Computed values

DFT-HSE06 predicts that CoPtF$_{6}$ (R-3, No. 148) has a net spin moment of 0.38 Bohr magnetons per atom.